First-principles data

PET-MAD-S 1.6 (machine-learned potential) gives PdV2BaO8 [P-3, trigonal] a volume of 14.3 Å³/atom. optB86b-vdW gives VW5N6 [P-6m2, hexagonal] a formation energy of -0.51 eV/atom.